| formula | space group | system | functional | remark | minimum K–N interatomic distance in charge state +4 [angstrom] | off-centre displacement of the K atom at charge +4 [angstrom] | minimum K–N interatomic distance in charge state +3 [angstrom] | off-centre displacement of the K atom at charge +3 [angstrom] | minimum K–N interatomic distance in charge state +1 [angstrom] | off-centre displacement of the K atom at charge +1 [angstrom] |
|---|---|---|---|---|---|---|---|---|---|---|
| YAl3N4 | Cm | K on Y's site, an ordered alloy | HSE06 | this charge state isn't settled | 2.57 | 1.80 | 2.48 | 0.43 | 2.30 | 0.30 |